First-principles data

r2SCAN run on interstitial O at the ZrSi₂(010)/Si(001) interface, 1.69×10¹⁴/cm² (remark: an idealized interface; this method failed its lab check) finished: ΔΦBn (doped − undoped) = -0.05 eV